Simulation summary

| Crystal | Case | Method | Remark | Result |
|---|---|---|---|---|
| the reaction Si2H6* → 2 SiH3* on Rh(111) precovered with 6.0 Cl per nm² | 1.01 nm² cell | harmonic transition-state theory on RPBE//rev-vdW-DF2 | the path may rise further; only an estimate, as no saddle converged; further bonds break past the saddle | decadic logarithm of the reactive sticking coefficient at 300 °C in the absence of blocking by the layer -5.2 |
| SiH3F adsorbed on Si-terminated CoSi2(111) | - | optB88-vdW//rev-vdW-DF2 | the same calculation in rev-vdW-DF2 missed its lab check | adsorbate binding energy (negative = attractive) -0.30 eV; formation energy relative to HF(g), SiH4(g) and H2(g) -1.47 eV |
| gaseous P(OH)3 | name: trihydroxyphosphine | ωB97X-D3(BJ) | - | zero-point energy correction 1.189 eV; ω_min (harmonic) 126 cm-1; highest ν_harm 3882 cm-1 |
| bare Cu(111) | Cl atom (in Cl3Si; bonded to Si, and to Cu of the surface) of reacted SiCl4 (split into Cl3Si (on Cu) and Cl (on Cu)), coverage 1.14 per nm² | PBEsol ΔSCF on r²SCAN+rVV10 geometries | not checked against measurements; other products may be lower | Cl 2p3/2 core-level shift (CLS) from Cl bound to Si in gas-phase SiCl4 after conversion to the vacuum scale by adding the adsorbate-free surface's work function -2.84 eV |